Task: estimate the PBEsol result for a germanium substitutional (Ge<sub>Si</sub>) in Si (R-3m) ((111)-oriented, in-plane biaxial strain of +1%, 1 of 32 sites doped).
Answer: cell length a 3.879 Å, lattice parameter c 9.392 Å, doped-site bond distance d<sub>avg</sub>, averaged over the 4 nearest neighbours 2.401 Å and change in average atomic volume 0.166 %

Task: estimate the SevenNet-0 (machine-learned potential) result for ordered Mg<sub>0.125</sub>Cd<sub>0.125</sub>Zn<sub>0.75</sub>O (Pm).
Answer: polycrystalline shear modulus in the Voigt-Reuss-Hill approximation 36.03 GPa, Young's modulus (Voigt–Reuss–Hill average) 98.62 GPa, maximum phonon frequency at Γ (simulation cell) 541.5 cm-1, excess enthalpy over a mechanical mixture of Pm MgZn<sub>3</sub>O<sub>4</sub> and Pm CdZn<sub>3</sub>O<sub>4</sub> 3.807 meV/atom, Poisson's ratio ν<sub>H</sub> in the Hill approximation 0.368 and v<sub>L</sub> (polycrystal) 5.724 km/s

Task: estimate the PBEsol result for mercury incorporated on the silver sublattice (Hg<sub>Ag</sub>) in ordered AgCl<sub>0.5</sub>Br<sub>0.5</sub> (R-3m) (1 out of 14).
Answer: energy of substitution 0.50 eV

Q: What does PET-OMat-S+D3(BJ) (machine-learned potential) give for a 2D slab of MgO<sub>4</sub>Sn<sub>3</sub> (Amm2) (2 ML)?
A: The cleaving energy is 0.44 J/m².

Task: estimate the r²SCAN+SOC result for Ge<sub>2</sub>Si<sub>4</sub>W<sub>3</sub> (C2/m).
Answer: DOS within ~0.4 eV of E<sub>F</sub> 0.151 states/eV per atom

Task: estimate the PBE result for a neutral tantalum vacancy (V<sub>Ta</sub>) in WC-type NTa (36-atom supercell, N-rich conditions).
Answer: E<sub>form</sub> 1.05 eV

Q: What does r2SCAN give for a slab model of the (001) surface of Al<sub>6</sub>Co (approx. thickness 13 Å, Ti instead of the outermost Al)?
A: The WF is 3.40 eV.

Task: estimate the MACE-MPA-0 (machine-learned potential) result for the (0 1 0) facet of CoPt<sub>2</sub>Rh (C2/m) (4.0 Å thin film).
Answer: surface energy σ 2.10 J/m²